Computed values

Task: estimate the HSE06 with spin-orbit coupling result for C1 Li1 Si1 (space group P-3m1).
Answer: HSE06 band gap reduction due to spin-orbit coupling 0.00 eV